DFT results

| formula | case | method | remark | log10 of the net rate per site in s⁻¹ at 150 °C, ignoring competing reactions | log10 of the net rate per site in s⁻¹ at 250 °C, ignoring competing reactions | log10 of the net rate per site in s⁻¹ at 350 °C, ignoring competing reactions | log10 of the net rate per site in s⁻¹ at 450 °C, ignoring competing reactions |
|---|---|---|---|---|---|---|---|
| amorphous HfO2 surface bearing 6.7 OH groups per nm² | reaction C4H11O3Si* + H* → Si(nBu)(OH)3 at a full inhibitor layer of butyltrihydroxysilane (bound by Si(nBu)(OH)3 + OH* → SiC4H11O3* + H2O; 4.2 per nm²), 1.19 nm² cell | transition-state theory on optB88-vdW//r2SCAN+rVV10 | r2SCAN+rVV10 missed its lab check on layers' densities and losses; one patch of a glass that a learned potential made; the loss may only thin the layer; the reference surface relaxed to a lower form | -7.3 | -1.8 | 1.9 | 4.6 |